Within r2SCAN, ZnGaON [Pmc2$_{1}$, #26] is found to have an incompressibility of 160 GPa.

Within r2SCAN, MnNbS$_{2}$ [R3m, #160] is found to have a shear modulus of elasticity of 40 GPa and an E of 108 GPa.

ScTaMn4 [F-43m] (double counting: fixed, bands: pbesol, kelvin: 600) was studied in PBEsol+DMFT at 600 K with a fixed double counting, where its smaller of the magnetic-ion shares of the valence and conduction band edge states in DMFT, taken as 0 when no gap exists or a wide band sets it equals 0.00 %.

Within r²SCAN+U, Li2MoTcO6 [R3] is found to have a theoretical minimum direct band gap of 0.84 eV.

Within r2SCAN, Ni$_{3}$Pd$_{11}$Sb$_{2}$ [Pmmn, #59] is found to have an incompressibility of 175 GPa.

ZnWN$_{2}$ [R3m, #160] was studied in r2SCAN, where its incompressibility equals 273 GPa.

Sn3VO5 [P21/c] was studied in r2SCAN, where its volume equals 15.9 A^3/atom.

GaAlGeO$_{5}$ [P-1, #2] (no spin) was studied in r²SCAN+U, where its density ρ equals 5.04 g cm⁻³.